Simulation summary

MgCu2ZnO4 [Pmmm, #47]; PBE+U (remark: doubtful: it includes the strain energy of another functional's geometry); alloy formation enthalpy from the Pmmm parent compounds Mg3ZnO4 and Cu3ZnO4: -32.15 meV/atom